Simulation summary

crystal, symmetry, lab value, theory, result
Au2ScGaO4, P-3m1, -, GGA-PBE, incompressibility 141 GPa
scandium orthoaluminate (ScAlO3), "Pm-3m, cubic", "ScAlO3 (Pnma): longitudinal speed of sound 9.25 km/s (polycrystal, bulk density 4.15 g/cm3); ScAlO3 (perovskite, Pnma): shear modulus 140 GPa (isotropic aggregate), transverse speed of sound 5.72 km/s (isotropic aggregate)", MACE-MPA-0 (machine-learned potential), Hill shear modulus 124.8 GPa; Hill-averaged Young's modulus 313.9 GPa; relative energy vs. the I4/mcm polymorph 217.6 meV/atom; polycrystalline Poisson's ratio ν (Hill average) 0.258; vL (polycrystal) 9.598 km/s; transverse wave speed cT in a polycrystalline solid 5.480 km/s